Simulation summary

Calculations on barium zinc oxide in No. 152 with HSE06 yield an isotropic shear modulus μ (Hill approximation) of 37.17 GPa, an E_VRH of 98.23 GPa, a stiffness matrix element C11 of 140.6 GPa, a stiffness matrix element C12 of 73.30 GPa, a stiffness matrix element C13 of 66.34 GPa and a stiffness matrix element C33 of 132.6 GPa.
With PET-OMAD-S+D3(BJ) (machine-learned potential), we obtain for ZrS₂I₂ in No. 2 an isotropic shear modulus μ (Hill approximation) of 13.03 GPa, an E_VRH of 32.74 GPa and a Hill-averaged Poisson ratio of 0.256.
Calculations on NbW3Co4Ge4 in Pm with SevenNet-0 (machine-learned potential) yield an isotropic shear modulus μ (Hill approximation) of 35.31 GPa, an E_VRH of 100.5 GPa, a highest Gamma-point phonon wavenumber of the calculated cell of 277.4 cm^-1, a Hill-averaged Poisson ratio of 0.423, a longitudinal sound velocity v_l (polycrystalline) of 4.747 km/s and a polycrystalline shear wave velocity of 1.734 km/s.
With MACE-MPA-0 (machine-learned potential), we obtain for RhTaO₄ in No. 13 an isotropic shear modulus μ (Hill approximation) of 64.85 GPa, an E_VRH of 174.7 GPa, a Hill-averaged Poisson ratio of 0.347, a longitudinal sound velocity v_l (polycrystalline) of 5.742 km/s, a polycrystalline shear wave velocity of 2.777 km/s and a θ_D from the mean sound velocity of 412.3 K.
Calculations on LaYBi in No. 129 with SevenNet-l3i5 (machine-learned potential) yield an isotropic shear modulus μ (Hill approximation) of 11.90 GPa, an E_VRH of 33.14 GPa, a stiffness matrix element C11 of 58.55 GPa, a stiffness matrix element C12 of 51.51 GPa, a stiffness matrix element C13 of 37.68 GPa and a stiffness matrix element C33 of 97.18 GPa.
Calculations on Zr2RuOsFe2Sn2 in P-42m with PET-OMat-S (machine-learned potential) yield an isotropic shear modulus μ (Hill approximation) of 92.91 GPa, an E_VRH of 236.4 GPa, a highest Gamma-point phonon wavenumber of the calculated cell of 256.8 cm^-1, a mixing enthalpy with respect to P4̄3m ZrRuFeSn and P4̄3m ZrOsFeSn of -1.056 meV/atom, a Hill-averaged Poisson ratio of 0.272 and a longitudinal sound velocity v_l (polycrystalline) of 5.308 km/s.
With PBEsol, we obtain for Li₄Hf₃TiRh₄Pb₄ in No. 215 an isotropic shear modulus μ (Hill approximation) of 56.84 GPa, an E_VRH of 148.9 GPa, a highest Gamma-point phonon wavenumber of the calculated cell of 390.9 cm^-1, a median optical excitation energy of 2.821 eV, a mixing enthalpy with respect to F4̄3m LiHfRhPb and F4̄3m LiTiRhPb of 1.608 meV/atom and a Hill-averaged Poisson ratio of 0.310.
With PET-OMat-S (machine-learned potential), we obtain for Cu₂RhSe₄ in No. 10 an isotropic shear modulus μ (Hill approximation) of 29.58 GPa, an E_VRH of 77.91 GPa, a Hill-averaged Poisson ratio of 0.317, a longitudinal sound velocity v_l (polycrystalline) of 4.078 km/s, a polycrystalline shear wave velocity of 2.111 km/s and a θ_D from the mean sound velocity of 261.3 K.